Ag$_{5}$Al$_{3}$ (Amm2) | r²SCAN | density: 7.83 g/cm³ | energy above competing phases: 16 meV/atom | cohesive energy: 3.18 eV/atom | states at Fermi level: 0.23 per eV per atom
Mn$_{5}$B$_{6}$ (Cmmm) | r²SCAN | density: 6.24 g/cm³ | energy above competing phases: 17 meV/atom | cohesive energy: 5.26 eV/atom | states at Fermi level: 0.29 per eV per atom
Ag2HgGeTeS3 (P1) | r2SCAN+rVV10 | density: 6.08 g/cm³ | cohesive energy: 3.06 eV/atom
SnTe5 (P2/m) | optB86b-vdW | density: 6.49 g/cm³ | energy above competing phases: 39 meV/atom | states at Fermi level: 0.50 per eV per atom
IrTaO$_{4}$ (I4$_{1}$md) | r²SCAN | density: 10.66 g/cm³ | energy above competing phases: 95 meV/atom | cohesive energy: 6.47 eV/atom
ZnMnSi$_{2}$O$_{6}$ (C2/c) | r²SCAN | density: 3.93 g/cm³ | energy above competing phases: 12 meV/atom | cohesive energy: 5.64 eV/atom
La5Sb4Te (Immm) | r2SCAN+rVV10 | density: 6.28 g/cm³ | energy above competing phases: 3 meV/atom | cohesive energy: 5.10 eV/atom | states at Fermi level: 0.27 per eV per atom
Ti$_{4}$MoSe$_{4}$ (I4/m) | r²SCAN | density: 6.20 g/cm³ | energy above competing phases: 20 meV/atom | cohesive energy: 4.95 eV/atom | states at Fermi level: 0.44 per eV per atom